First-principles data

r2SCAN meta-GGA gives Zr6NiTe2 (P-62m) an ε″ (interband, 0.5 eV) of 48, an ε″ (interband, 0.75 eV) of 43, an ε″ (interband, 1 eV) of 36, an ε″ (interband, 1.25 eV) of 37, an ε″ (interband, 1.5 eV) of 27 and an ε″ (interband, 2 eV) of 21.
r2SCAN meta-GGA predicts that CaLaPd₅Ga₂ (P4/mmm) has an ε″ (interband, 0.5 eV) of 39, an ε″ (interband, 0.75 eV) of 49, an ε″ (interband, 1 eV) of 35, an ε″ (interband, 1.25 eV) of 26, an ε″ (interband, 1.5 eV) of 19 and an ε″ (interband, 2 eV) of 18.